DFT results

r²SCAN run on LaTi6O12 (lanthanum titanium oxide) (C2/m, monoclinic) finished: density ρ = 4.71 g cm⁻³, ΔE vs. competing phases = 55 meV per atom, atomisation energy per atom = 6.79 eV per atom, density of states at the Fermi level = 0.24 per eV per atom